Calculated properties

bromellite (beryllium oxide), F_O-H_i pair, defect charge of 0
functional: r2SCAN
remark: such values missed their lab check, which had only other elements
initial-state Be 1s core-level shift (CLS) in binding energy vs. pristine bulk, mean over 2 atoms 4.0 Å from the defect centre: -0.20 eV